{"formula": "hexagonal BaCuSn", "sg": "P-6m2, no. 187", "xc": "DFT-HSE06", "electronic density of states near the Fermi level (within about 0.4 eV) [states/eV per atom]": 0.530}
{"formula": "orthorhombic TaNb2ReS8", "sg": "Imm2, no. 44", "case": "arsenic at the sulfur position (As_{S}) (site 3 of 4), 1 out of 16", "xc": "rev-vdW-DF2", "electronic density of states near the Fermi level (within about 0.4 eV) [states/eV per atom]": 0.427}
{"formula": "monoclinic Sc4AgAuHgAl", "sg": "C2/m, no. 12", "xc": "DFT-HSE06", "electronic density of states near the Fermi level (within about 0.4 eV) [states/eV per atom]": 0.523, "enthalpy of mixing ΔH_mix from the R-3m end members Sc4Ag2HgAl and Sc4Au2HgAl [meV/atom]": -3.241}
{"formula": "tetragonal Ti4MnCo3", "sg": "P4/mmm, no. 123", "xc": "DFT-r2SCAN", "electronic density of states near the Fermi level (within about 0.4 eV) [states/eV per atom]": 0.864}
{"formula": "trigonal HfNb2VN4", "sg": "P3m1, no. 156", "case": "neutral nitrogen vacancy (Vac_{N}) (next to 3 Hf, 1 N and 3 V), 32-site supercell", "xc": "DFT-r2SCAN", "electronic density of states near the Fermi level (within about 0.4 eV) [states/eV per atom]": 0.362}
{"formula": "NiAs-type TiS", "case": "carbon at the sulfur position (C_{S}), 1 out of 18", "xc": "vdW-DF3-opt2", "electronic density of states near the Fermi level (within about 0.4 eV) [states/eV per atom]": 0.667}
{"formula": "tetragonal Ca2AuGa", "sg": "P4/mmm, no. 123", "case": "neutral antisite gold on the calcium sublattice (Au_{Ca}), 32-site supercell", "xc": "DFT-PBEsol", "electronic density of states near the Fermi level (within about 0.4 eV) [states/eV per atom]": 0.519}
{"formula": "tetragonal Ba2PbRuO6", "sg": "I4/m, no. 87", "case": "neutral antisite lead on the barium sublattice (Pb_{Ba}), 30-site supercell", "xc": "DFT-r2SCAN", "electronic density of states near the Fermi level (within about 0.4 eV) [states/eV per atom]": 0.143, "electron spin polarization in an energy window around E_F [%]": 12.64, "net spin magnetic moment per cell [μB]": 9.065, "maximum site-projected spin moment [μB]": 1.817}
{"formula": "tetragonal AuAg2In", "sg": "I4/mmm, no. 139", "case": "neutral gold vacancy (V_{Au}), 36-site supercell", "xc": "HLE17", "electronic density of states near the Fermi level (within about 0.4 eV) [states/eV per atom]": 0.295}
{"formula": "monoclinic TaSi2C3", "sg": "Cm, no. 8", "case": "neutral silicon vacancy (V_{Si}) (site 4 of 4), 36-site supercell", "xc": "HISS+SOC", "electronic density of states near the Fermi level (within about 0.4 eV) [states/eV per atom]": 0.118}
{"formula": "orthorhombic Ta3W3Mo2", "sg": "Amm2, no. 38", "case": "neutral antisite molybdenum on the tantalum sublattice (Mo_{Ta}) (next to 2 Mo, 2 Ta and 4 W), 32-site supercell", "xc": "DFT-PBEsol", "electronic density of states near the Fermi level (within about 0.4 eV) [states/eV per atom]": 0.511}
{"formula": "monoclinic Sr3Au4Al2", "sg": "C2/m, no. 12", "case": "silver at the gold position (Ag_{Au}) (3-fold site), 1 out of 12", "xc": "r2SCAN+D3(BJ)+SOC", "electronic density of states near the Fermi level (within about 0.4 eV) [states/eV per atom]": 0.501}
{"formula": "cubic Ba2DyNbO6", "sg": "Fm-3m, no. 225", "case": "chlorine at the oxygen position (Cl_{O}), 16.7% Cl substitution", "xc": "DFT-r2SCAN", "electronic density of states near the Fermi level (within about 0.4 eV) [states/eV per atom]": 0.372, "electron spin polarization in an energy window around E_F [%]": -84.53, "net spin magnetic moment per cell [μB]": 4, "maximum site-projected spin moment [μB]": 4.624}
{"formula": "In3Ga3S8", "sg": "Imm2", "case": "neutral In vacancy (4-fold site), 28-atom cell", "xc": "DFT-HSE06", "electronic density of states near the Fermi level (within about 0.4 eV) [states/eV per atom]": 0.096}
{"formula": "tetragonal Ca2MnPd9", "sg": "P4/mmm, no. 123", "case": "neutral palladium vacancy (V_{Pd}) (site 3 of 4), 24-site supercell", "xc": "optB88-vdW", "electronic density of states near the Fermi level (within about 0.4 eV) [states/eV per atom]": 0.738, "electron spin polarization in an energy window around E_F [%]": -2.32, "net spin magnetic moment per cell [μB]": 9.258, "maximum site-projected spin moment [μB]": 3.863}
{"formula": "rhombohedral VTa3NbC5", "sg": "R3m, no. 160", "case": "neutral tantalum vacancy (Vac_{Ta}) (site 2 of 3), 40-site supercell", "xc": "DFT-HSE06", "electronic density of states near the Fermi level (within about 0.4 eV) [states/eV per atom]": 0.252}
{"formula": "Sc5P4O", "sg": "I4", "case": "La substituting for Sc (13-fold site), 1 in 15", "xc": "SCAN", "electronic density of states near the Fermi level (within about 0.4 eV) [states/eV per atom]": 0.225}
{"formula": "TiNb5W2Co4", "sg": "I4/mmm", "xc": "DFT-PBEsol", "electronic density of states near the Fermi level (within about 0.4 eV) [states/eV per atom]": 1.109, "electron spin polarization in an energy window around E_F [%]": 1.06, "maximum site-projected spin moment [μB]": 0.334, "enthalpy of mixing ΔH_mix from the P4/mmm end members Ti3WCo2 and Nb3WCo2 [meV/atom]": -12.30}
{"formula": "orthorhombic Ni4Pd3Al", "sg": "Fmmm, no. 69", "xc": "DFT-r2SCAN", "remark": "doubtful", "electronic density of states near the Fermi level (within about 0.4 eV) [states/eV per atom]": 0.833}
{"formula": "trigonal MgYIn", "sg": "P31m, no. 157", "case": "aluminum at the magnesium position (Al_{Mg}), 1 out of 9", "xc": "DFT-HSE06", "electronic density of states near the Fermi level (within about 0.4 eV) [states/eV per atom]": 0.323}
{"formula": "tetragonal Sr2Rh4AgSn3", "sg": "P-4m2, no. 115", "case": "neutral tin vacancy (V_{Sn}) (4-fold site), 30-site supercell", "xc": "r2SCAN+SOC", "electronic density of states near the Fermi level (within about 0.4 eV) [states/eV per atom]": 0.419}
{"formula": "tetragonal VRu2Zn", "sg": "P4/mmm, no. 123", "xc": "r2SCAN+SOC", "electronic density of states near the Fermi level (within about 0.4 eV) [states/eV per atom]": 0.655}
{"formula": "VNi2Te3", "sg": "P21/m", "case": "neutral Ni vacancy (8-fold site), 24-atom cell", "xc": "HSE06+D3(BJ)", "electronic density of states near the Fermi level (within about 0.4 eV) [states/eV per atom]": 0.372}
{"formula": "monoclinic La4GaSb", "sg": "C2/c, no. 15", "xc": "HSEsol", "electronic density of states near the Fermi level (within about 0.4 eV) [states/eV per atom]": 0.832}